Calculated properties

When outward diffusion of H at the Mo/Si-terminated tetragonal MoSi$_{2}$(110) surface (9.3×10¹⁴ H atoms/cm² adlayer (5 per cell), weakest-bound atom, others on the surface, most stable site 2.15–4.3 Å deep → most stable site ≤ 2.15 Å deep, no tunneling correction) is calculated with RPBE + harmonic transition-state theory on rescaled rev-vdW-DF2 geometries and vibrations (remark: not checked against measurements), the log₁₀ rate constant (s⁻¹) at 200 °C is 8.3, the log₁₀ rate constant (s⁻¹) at 300 °C is 9.2 and the log₁₀ rate constant (s⁻¹) at 400 °C is 9.8.

When the reaction Al-O + HBr → Al-Br + H-O of one molecule with one Al-O bond in Al$_{3}$O$_{3}$N with an amorphous structure (a single 1.84 Å bond taken as typical, Al under attack has 4 Al–O and 1 Al–N bonds, leaving O bridges 3 Al with angles of 95° and 122° to the attacked bond) is calculated with transition-state theory on r2SCAN+rVV10 (remark: not checked against measurements; a learned potential made the glass; other bonds change too; may be several orders of magnitude too high; the search is unsure in glasses with a metal; the attacked bond doesn't fully break; no tunnelling or back reaction), the lg k at 25 °C (rate constant k in s⁻¹, reactant molecule already beside the bond) is 6.5 and the base-10 logarithm of the per-bond reaction rate in s⁻¹ under equilibrium with the gas phase (p = 1 bar, T = 25 °C) is -68.5.

We ran RPBE + harmonic transition-state theory on rescaled rev-vdW-DF2 geometries and vibrations on O diffusion into the Ni/Si-terminated NiSi(010) surface (cell convention b < a < c, O, 1.7 nm⁻², most stable site with depth d ≤ 2.15 Å → most stable site with 2.15 Å ≤ d ≤ 4.3 Å) (remark: not checked against measurements; rough, as the saddle is mainly a motion of other atoms; the saddle leads to a state with a displaced host atom) and found that its log₁₀ rate constant (s⁻¹) at 200 °C is 6.7, its log₁₀ rate constant (s⁻¹) at 300 °C is 7.8 and its log₁₀ rate constant (s⁻¹) at 400 °C is 8.6.

We ran BEEF-vdW + harmonic transition-state theory on rescaled rev-vdW-DF2 geometries and vibrations on outward diffusion of C at the Si-terminated MnP-type RhSi(011) surface (cell axes with b < a < c, 1.3 C/nm², from the most stable site within the top 2.15 Å out to the most stable site on the surface) (remark: not checked against measurements; a lower route may have been missed) and found that its log₁₀ rate constant (s⁻¹) at 200 °C is 7.9, its log₁₀ rate constant (s⁻¹) at 300 °C is 8.8 and its log₁₀ rate constant (s⁻¹) at 400 °C is 9.5.

We ran transition-state theory on r2SCAN+rVV10 on the reaction Sn-O + NH3 → Sn-NH2 + H-O of one molecule with one Sn-O bond in SnO$_{2}$ with an amorphous structure (attack on the Sn of an SnO6 unit at one 2.01 Å bond chosen for a low saddle point, leaving O shared by 3 Sn at 132° and 138° to that bond) (remark: not checked against measurements; a learned potential made the glass; other bonds change too; may be several orders of magnitude too high; the search is unsure in glasses with a metal; includes the molecule's move from another atom, where it may react more easily; the attacked bond doesn't fully break; no tunnelling or back reaction) and found that its lg k at 25 °C (rate constant k in s⁻¹, reactant molecule already beside the bond) is 6.5.

When the reaction S-S + CH3OH → S-OCH3 + H-S of one molecule with one S-S bond in amorphous GeS2 (at one 2.06 Å bond picked as typical, with the attacked S bonded to 1 S and 1 Ge, and the leaving S to 2 S at an angle of 107° to the bond) is calculated with transition-state theory on r2SCAN+rVV10 (remark: not checked against measurements; a learned potential made the glass; may be several orders of magnitude too high; no tunnelling or back reaction), the lg k at 25 °C (rate constant k in s⁻¹, reactant molecule already beside the bond) is -44.7 and the base-10 logarithm of the per-bond reaction rate in s⁻¹ under equilibrium with the gas phase (p = 1 bar, T = 25 °C) is -44.9.

When inward migration of atomic nitrogen at the (111) surface of platinum (N coverage 10.6 nm⁻² (5 per cell), least strongly bound atom, lowest-energy subsurface site at depth ≤ 2.15 Å → lowest-energy site at depth 2.15–4.3 Å, others stay on the surface) is calculated with rev-vdW-DF2 + harmonic transition-state theory (remark: not checked against measurements), the log₁₀ rate constant (s⁻¹) at 200 °C is 1.3, the log₁₀ rate constant (s⁻¹) at 300 °C is 3.4 and the log₁₀ rate constant (s⁻¹) at 400 °C is 4.9.

When the reaction Ti-O + NH3 → Ti-NH2 + H-O of one molecule with one Ti-O bond in amorphous TiSi2O6 (at one 1.82 Å bond picked for a low transition state, with the attacked Ti bonded to 4 O, and the leaving O to 2 Ti at an angle of 131° to the bond) is calculated with transition-state theory on r2SCAN+rVV10 (remark: not checked against measurements; a learned potential made the glass; other bonds change too; the search is unsure in glasses with a metal; a higher saddle may lie on the way; no tunnelling or back reaction), the lg k at 400 °C (rate constant k in s⁻¹, reactant molecule already beside the bond) is 6.7, the base-10 logarithm of the per-bond reaction rate in s⁻¹ under equilibrium with the gas phase (p = 1 bar, T = 400 °C) is 5.1, the lg k at 900 °C (rate constant k in s⁻¹, reactant molecule already beside the bond) is 9.5 and the base-10 logarithm of the per-bond reaction rate in s⁻¹ under equilibrium with the gas phase (p = 1 bar, T = 900 °C) is 5.3.

When inward diffusion of N at the Si-terminated tetragonal WSi2(112) surface (the most weakly bound atom of an adsorbed layer of 9.7 N atoms/nm² (8 per cell), with the others left on the surface, from its most stable site on the surface to that up to 2.15 Å deep) is calculated with rev-vdW-DF2 + harmonic transition-state theory (remark: not checked against measurements; the layer reconstructs the surface, and other reconstructions may be lower; metastable, as a structure with one of the layer's atoms under the surface lies lower; the highest saddle may be that of a move along the surface), the log₁₀ rate constant (s⁻¹) at 200 °C is -1.2, the log₁₀ rate constant (s⁻¹) at 300 °C is 1.3 and the log₁₀ rate constant (s⁻¹) at 400 °C is 3.1.

When fluorine diffusion from below toward the W(110) surface (subsurface (up to 2.15 Å deep) → surface, most stable site of each, for the weakest-bound F at 10.5 atoms/nm² (6/cell), others still adsorbed) is calculated with rev-vdW-DF2 + harmonic transition-state theory (remark: not checked against measurements; the saddle leads to a state with another adatom moved), the log₁₀ rate constant (s⁻¹) at 200 °C is 11.6, the log₁₀ rate constant (s⁻¹) at 300 °C is 11.9 and the log₁₀ rate constant (s⁻¹) at 400 °C is 12.0.

When Cl diffusion into the Al-terminated θ-CuAl$_{2}$(001) surface (1.4 Cl atoms/nm², from the lowest-energy site within 2.15 Å below the surface to the lowest-energy site at a depth of 2.15–5 Å) is calculated with rev-vdW-DF2 + harmonic transition-state theory (remark: not checked against measurements), the log₁₀ rate constant (s⁻¹) at 200 °C is 5.7, the log₁₀ rate constant (s⁻¹) at 300 °C is 6.9 and the log₁₀ rate constant (s⁻¹) at 400 °C is 7.8.

We ran transition-state theory on r2SCAN+rVV10 on the reaction Si-O + CH3OH → Si-OCH3 + H-O of one molecule with one Si-O bond in HfSiO$_{4}$ with an amorphous structure (at a 1.66 Å scissile bond chosen as representative, where the attacked silicon has 4 O ligands and the leaving oxygen binds 1 Si and 2 Hf at 100° and 101° to the bond) (remark: not checked against measurements; a learned potential made the glass; other bonds change too; may be several orders of magnitude too high; the search is unsure in glasses with a metal; the highest of 2 saddles; includes the molecule's move from another atom, where it may react more easily; a higher saddle may lie on the way; no tunnelling or back reaction) and found that its lg k at 25 °C (rate constant k in s⁻¹, reactant molecule already beside the bond) is -21.1.